When the reaction SnCl4(g) → SnCl3* + Cl* (dissociative adsorption; SnCl3 goes to the Ge rest atom and Cl to the Ge adatom) at an adatom and the nearest rest atom (bare Ge and bare Ge) on clean Ge(111)-2×2 with adatoms (1.66 nm² cell) is calculated with transition-state theory on r2SCAN+rVV10 (remark: this method missed its lab check on barriers), the base-10 logarithm of the rate constant (s⁻¹) at 300 °C, with the adsorbed state as the initial state is 11.7, the base-10 logarithm of the rate constant (s⁻¹) at 400 °C, with the adsorbed state as the initial state is 11.8 and the base-10 logarithm of the rate constant (s⁻¹) at 500 °C, with the adsorbed state as the initial state is 11.8.
We ran transition-state theory on RPBE//r2SCAN+rVV10 on the etch step (*N)2(*NH)Si(CF3) + HCl(g) → (*N)2(*NH)SiCl + CHF3(g) (HCl replacing CF3) on β-Si3N4(0001) with 6.0 NH2 and 6.0 NH per nm² (1.50 nm² cell) (remark: r2SCAN+rVV10 missed its lab check on barriers; a higher saddle may lie on the way; a proton is already shared or passed in the adsorbed state) and found that its log10 of the forward rate constant (s⁻¹) at 25 °C, starting from the adsorbed reactant is -29.2, its log10 of the forward rate constant (s⁻¹) at 250 °C, starting from the adsorbed reactant is -10.7 and its log10 of the forward rate constant (s⁻¹) at 600 °C, starting from the adsorbed reactant is -0.7.
We ran transition-state theory on HSE06-D3(BJ)//r2SCAN+rVV10 with a ωB97M-V cluster correction on the reaction O-GaEt2* + N2H4 → O-GaEt(NHNH2)* + C2H6 (co-reactant's ligand exchange; following O-H* + GaEt3 → O-GaEt2* + C2H6; the grafted Ga is bonded to one O and one OH of the surface) on α-cristobalite SiO$_2$(101) with a single-silanol surface concentration of 4.9 × 10¹⁴ cm⁻² (1.63 nm² surface cell) (remark: r2SCAN+rVV10 missed its lab check on barriers) and found that its log_10 k(100 °C) for barrier crossing by the adsorbed reactant (k in s⁻¹) is -4.0, its log_10 k(200 °C) for barrier crossing by the adsorbed reactant (k in s⁻¹) is -0.5, its log_10 k(300 °C) for barrier crossing by the adsorbed reactant (k in s⁻¹) is 1.8 and its log_10 k(400 °C) for barrier crossing by the adsorbed reactant (k in s⁻¹) is 3.5.
When the reaction Si-H* + LaCp3 → Si-La(C5H5)2* + CpH (ligand exchange on a hydrogen-ended surface) on Si(100)-2×1 slab with the dangling bond of every dimer atom saturated by one H (1.18 nm² surface cell) is calculated with transition-state theory on rev-vdW-DF2//r2SCAN+rVV10 (remark: not checked against measurements; the products lie above the transition state), the log_10 k(100 °C) for barrier crossing by the adsorbed reactant (k in s⁻¹) is -2.7, the log_10 k(200 °C) for barrier crossing by the adsorbed reactant (k in s⁻¹) is 0.2, the log_10 k(300 °C) for barrier crossing by the adsorbed reactant (k in s⁻¹) is 2.1 and the log_10 k(400 °C) for barrier crossing by the adsorbed reactant (k in s⁻¹) is 3.4.